{"compound": "SnSiGe2", "space_group": "Imm2", "system": "(010) surface, 13.6 Å film, hydrogen-capped", "method": "HSE12", "calculated energy band gap [eV]": 0.7}
{"compound": "Ta2NbWC3", "space_group": "R3m", "method": "GGA-PBEsol", "lowest optical phonon frequency at Γ (imaginary shown as negative) [cm^-1]": 70.78}
{"compound": "GaAlS3", "space_group": "R3c", "method": "PET-OMat-S (machine-learned potential)", "mean atomic volume [Å³/atom]": 18}
{"compound": "(100) tetragonal SrAuCuGe2 surface", "space_group": "I-4m2", "system": "4.3 Å slab", "method": "DFT-LDA", "remark": "doubtful: it includes the strain energy of another functional's geometry", "E_surf [J/m²]": 1.2}